When florenskyite (FeTiP) is calculated with HSE12s, the density of electronic states g(E) within roughly 0.4 eV on either side of the Fermi level is 0.511 states/eV per atom.
We ran r2SCAN meta-GGA on K on the Ti site in gamma-CuTi-type TiAg (site fraction 1/16) and found that its density of electronic states g(E) within roughly 0.4 eV on either side of the Fermi level is 0.585 states/eV per atom.
We ran HISS on copper replacing palladium (CuPd) in Sn3Ag5Au3Pd (P3m1) (1 in 4) and found that its density of electronic states g(E) within roughly 0.4 eV on either side of the Fermi level is 0.284 states/eV per atom.
We ran r2SCAN meta-GGA on a neutral Zr vacancy in a sheet of ZrVTe4 (36-atom cell) and found that its density of electronic states g(E) within roughly 0.4 eV on either side of the Fermi level is 0.464 states/eV per atom, its electron spin polarization in an energy window around E_F is 52.09 %, its M_tot per cell is 8.387 μB and its largest atomic spin magnetic moment is 1.807 μB.
When Ag substituting for Ru (site 3 of 3) in MgY6Ru5 (C2/m) (1 in 10) is calculated with HSE06 hybrid DFT, the density of electronic states g(E) within roughly 0.4 eV on either side of the Fermi level is 0.419 states/eV per atom.
We ran r2SCAN+SOC on bromine replacing sulfur (BrS) in AgTi3S6 (P-31c) (1 in 24) and found that its density of electronic states g(E) within roughly 0.4 eV on either side of the Fermi level is 0.509 states/eV per atom.
We ran mTASK on gallium replacing gold (GaAu) in InAg2AuCa4 (R-3m) (1 in 4) and found that its density of electronic states g(E) within roughly 0.4 eV on either side of the Fermi level is 0.439 states/eV per atom.
When tin replacing aluminum (SnAl) in AlSc2Y (P4mm) (1 in 8) is calculated with DFT (PBEsol), the density of electronic states g(E) within roughly 0.4 eV on either side of the Fermi level is 1.174 states/eV per atom.
When MoTaS3Te (P2/m) is calculated with HSE06 hybrid DFT, the density of electronic states g(E) within roughly 0.4 eV on either side of the Fermi level is 0.336 states/eV per atom.
We ran MVS on lutetium replacing scandium (LuSc) (site 2 of 2) in Sc4ZnC2Bi (P-6m2) (1 in 16) and found that its density of electronic states g(E) within roughly 0.4 eV on either side of the Fermi level is 0.473 states/eV per atom.
When zirconium replacing niobium (ZrNb) in Nb3Sb (Pm-3n) (1 in 24) is calculated with DFT (PBEsol), the density of electronic states g(E) within roughly 0.4 eV on either side of the Fermi level is 0.808 states/eV per atom.
We ran DFT (PBEsol) on CoCu5Al4 (C2/m) and found that its density of electronic states g(E) within roughly 0.4 eV on either side of the Fermi level is 0.500 states/eV per atom, its electron spin polarization in an energy window around E_F is -20.19 % and its largest atomic spin magnetic moment is 0.643 μB.
We ran N12 on a neutral Pd vacancy in YRhPdIn (F-43m) (32-atom cell) and found that its density of electronic states g(E) within roughly 0.4 eV on either side of the Fermi level is 0.622 states/eV per atom.
We ran OFR2 on a neutral silicon-on-tin antisite (SiSn) (next to 1 Ge, 1 Si and 2 Sn) in Sn5Ge4Si3 (Cm) (36-atom cell) and found that its density of electronic states g(E) within roughly 0.4 eV on either side of the Fermi level is 0.118 states/eV per atom.
We ran TM on a neutral Ge vacancy (next to 2 Ge and 2 Si) in Ge3Si8C (Cm) (36-atom cell) and found that its density of electronic states g(E) within roughly 0.4 eV on either side of the Fermi level is 0.125 states/eV per atom.
We ran DFT-LDA on cobalt replacing iron (CoFe) in Pd3Fe (P6_3/mmc) (1 in 6) and found that its density of electronic states g(E) within roughly 0.4 eV on either side of the Fermi level is 1.015 states/eV per atom, its electron spin polarization in an energy window around E_F is -45.47 %, its M_tot per cell is 23.35 μB and its largest atomic spin magnetic moment is 3.166 μB.